ZnInGa₂ (P4/mmm) was studied in r²SCAN, where its nearest-neighbour Zn–Ga distance equals 2.79 Å and its In–In nearest-neighbor distance equals 3.03 Å. Within r2SCAN+U, BaYbFe₄O₇ (P2₁) is found to have an average volume of barium atoms by Bader partitioning of 24.1 Å^3, an average volume of ytterbium atoms by Bader partitioning of 12.6 Å^3, an average volume of iron atoms by Bader partitioning of 10.7 Å^3 and an average volume of oxygen atoms by Bader partitioning of 14.2 Å^3. Pd₈InP₂ (C2/m) was studied in r²SCAN, where its B_0 equals 163 GPa. RbPdScCl₆ (P312) was studied in r2SCAN+rVV10, where its net spin moment equals 0.22 Bohr magnetons per atom. Within r²SCAN, LaRh₂Sn₄ (Pnma) is found to have a total DOS at the Fermi energy calculated with SOC of 0.31 per eV per atom. Within r²SCAN, LaPd₃Pt₂ (P6/mmm) is found to have an E_form of -0.67 eV per atom. Hg₄BeSe₅ (I4̄) was studied in r2SCAN+rVV10, where its modulus of elasticity in shear equals 17.7 GPa, its Young's modulus equals 48.1 GPa, its Poisson's ratio σ equals 0.36, its D_calc equals 7.72 g/cc, its inverse volume compressibility equals 57.6 GPa and its universal anisotropy index A^U equals 1.0. Ac₅Zr₂O₁₂ (C2/m) was studied in HSE, where its calculated band gap in one spin channel equals 5.53 eV. Within r²SCAN, CaSbO₂Br (P2₁/m) is found to have an atomic volume of 20.3 Å3/atom. Within r²SCAN, Ca₂PtCuN (P4/mmm) is found to have a plasma frequency ω_p of 0.76 eV, an rms Fermi velocity ⟨v_F²⟩^(1/2) of 2.18 ×10⁵ m/s, a product of electrical resistivity ρ and carrier mean free path λ of 212 ×10⁻¹⁶ Ω m², a lowest plasma frequency ω_p of 0.58 eV, a ħω_p (max) of 1.03 eV and a ρλ product along the best axis of 124 ×10⁻¹⁶ Ω m². BaBe₂Cl₆ (C2/c) was studied in HSE, where its calculated E_g (direct) equals 6.31 eV and its calculated band gap with SOC equals 6.23 eV. Within r²SCAN, Sc2HfZn3 (P4/mmm) is found to have a plasma frequency ω_p of 3.46 eV, an rms Fermi velocity ⟨v_F²⟩^(1/2) of 3.62 ×10⁵ m/s, a product of electrical resistivity ρ and carrier mean free path λ of 16.3 ×10⁻¹⁶ Ω m², a lowest plasma frequency ω_p of 2.93 eV, a ħω_p (max) of 3.70 eV and a ρλ product along the best axis of 14.4 ×10⁻¹⁶ Ω m².